Within LAK on r²SCAN geometries, an O atom (bonded to 3 In and 1 Zn; 3.03 Å from the defect) at an O vacancy (charge +2; the missing O was bonded to 3 In and 1 Ga; nearest metals Ga at 2.1 Å, In at 2.4 Å, In at 2.4 Å, In at 2.6 Å and In at 3.1 Å) in amorphous InGaZnO₄ with a low mass density of 5.53 g cm⁻³ (remark: such values missed their lab check; a learned potential made the glass; the sign means little, as η is near 1) is found to have a C_Q (e²qQ/h) of ¹⁷O of 1.53 MHz.
The reaction O-[C5H13O2Si]* + MoO2Cl2 → O-MoO2Cl* + [C5H13O2Si]Cl at a full inhibitor layer of trimethoxy(propyl)silane (bound by Si(nPr)(OMe)3 + H* → SiC5H13O2* + CH4O; 1.8 per nm²) on TiN(111), with a full layer of O in the places of the next N, and H on one O in three (1.62 nm² cell) was studied in r²SCAN+rVV10 (remark: not checked against measurements; a surface atom is drawn up, over an unknown barrier; other bonds change too), where its ΔE, separated reactants → adsorbed products equals -0.02 eV and its ΔE_rxn (separated reactants → separated products) equals 0.83 eV.
A pair of substitutional Cl and F atoms on the Cu sublattice of Cu [Fm3̄m, No. 225] (108-site supercell) was studied in PBEsol on rescaled r²SCAN geometries (remark: not checked against measurements; the two sharing one site, which wasn't tried, may be lower; only an order of magnitude, with no vibrational entropy), where its log₁₀ Keq for the pairing reaction X + Y ⇌ XY at 100 °C (dilute limit, concentrations normalized per host atom) equals 9.4 and its log₁₀ Keq for the pairing reaction X + Y ⇌ XY at 400 °C (dilute limit, concentrations normalized per host atom) equals 5.1.
Within PBEsol + Boltzmann transport with a constant relaxation time, SnTaS₂ [P6₃/mmc, No. 194] (r2SCAN structure) (remark: the same calculation in r2SCAN missed its lab check on Hall coefficients for a constant mean free path; may not be converged; so anisotropic that a polycrystal's value can lie far from the mean) is found to have an ordinary low-field Hall coefficient RH for B ∥ a at 295 K (negative for electrons) of 3.13 ×10⁻¹⁰ m³/C, an ordinary part of the weak-field Hall coefficient at 295 K for H//c (RH < 0 if electron-like) of 0.401 ×10⁻¹⁰ m³/C and a 295 K ordinary Hall coeff. (low field, avg. over directions, − for electrons, + for holes) of 2.22 ×10⁻¹⁰ m³/C.
Within transition-state theory on ωB97M-V//r²SCAN+rVV10, isopropanol adsorbed on amorphous Al2O3 with 7.2 OH per nm² (1.11 nm² cell) (remark: not checked against measurements; one patch of a glass that a learned potential made; the slab has a lower form) is found to have a kB T² d ln k_des/dT for molecular desorption at 250 °C of 1.14 eV, a common logarithm of k_des in s⁻¹ for the molecularly adsorbed species leaving intact at 150 °C of 3.7, a common logarithm of k_des in s⁻¹ for the molecularly adsorbed species leaving intact at 250 °C of 6.3, a common logarithm of k_des in s⁻¹ for the molecularly adsorbed species leaving intact at 350 °C of 8.0 and a common logarithm of k_des in s⁻¹ for the molecularly adsorbed species leaving intact at 450 °C of 9.3.
Within harmonic transition-state theory on optB88-vdW//rev-vdW-DF2, *HCOOH → *CHOH + *O over Ir(111) (remark: the same calculation in rev-vdW-DF2 missed its lab check on barriers) is found to have a log10 of the forward rate constant in s⁻¹ at 200 °C of 2.4, a log10 of the forward rate constant in s⁻¹ at 300 °C of 4.0, a log10 of the forward rate constant in s⁻¹ at 400 °C of 5.2, a common logarithm of the rate constant of the back reaction in s⁻¹ per site, at 300 °C and unit coverages of 5.6 and a log10 of the reaction probability per incident gas molecule at 300 °C of -6.3.
The reaction Cl* + GeH4 → H* + GeH3Cl on Cl-passivated Si(100)-2×1 with each dimer atom bonded to one Cl (1.18 nm² cell) was studied in optB88-vdW//r²SCAN+rVV10 (remark: not checked against measurements), where its ΔE, separated reactants → adsorbed products equals 0.20 eV and its ΔE_rxn (separated reactants → separated products) equals 0.26 eV.
Within DD-RSH-CAM, Mo at the Hf position in hafnon (HfSiO₄) is found to have a zero-phonon line energy E_ZPL for capture of a hole by the defect with charge -1 of 5.04 eV, a Franck–Condon shift for hole capture at charge -1 of 1.39 eV, a mean phonon energy Eph for capture of a hole by the -1 charge state of 73 meV, a lower bound on the Huang–Rhys factor S for hole capture in charge state -1 of 19.1, a classical NMP hole-capture barrier (initial charge state -1) of 2.41 eV and a photoluminescence peak energy for radiative recombination of a valence-band hole with the defect in charge state -1 of 3.65 eV.